Simulation summary

[r2SCAN+rVV10] Si40C44H60 model of a-SiC:H at 42 at% H, reaction Si-H + CH3OH → Si-OCH3 + H2 of one molecule with one Si-H bond, attack at Si bearing 1 H and 3 C, leaving H attached to 1 Si, one 1.49 Å bond chosen as representative (remark: the glass is a bond-switching model): zero-point vibrational energy correction for the pre-reactive complex with respect to the separated molecule and glass = 0.09 eV, ZPE correction to the TS energy (relative to the gas-phase molecule and the empty glass) = -0.04 eV, vibrational zero-point term in the reaction energy (starting from the free molecule and the gas-free glass, ending with the by-product as free gas) = -0.14 eV